{"formula": "amorphous SiO2 surface bearing 4.1 OH groups per nm²", "case": "reaction Ru(PhEt)(Et-chd) → Ru(PhEt)* + Et-chd (Ru(PhEt)(Et-chd) = (1-ethyl-1,4-cyclohexadiene)(ethylbenzene)ruthenium) at a full inhibitor layer of butylphosphonic acid (bound by BuPO3H2 + OH* → PC4H10O3* + H2O; 3.4 per nm²), less one molecule per cell,, 1.45 nm² cell, gas at 10 Pa", "xc": "transition-state theory on rev-vdW-DF2//r²SCAN+rVV10", "remark": "not checked against measurements; from a constrained structure, not a true saddle; one patch of a glass that a learned potential made; the constraint may raise the top; the separated products may be too high; the slab has a lower form; the true top may be higher; with estimated vibrations", "lg(r_net / s⁻¹) per site, competing pathways excluded, T = 150 °C": -32.1, "lg(r_net / s⁻¹) per site, competing pathways excluded, T = 250 °C": -26.3, "lg(r_net / s⁻¹) per site, competing pathways excluded, T = 350 °C": -22.4}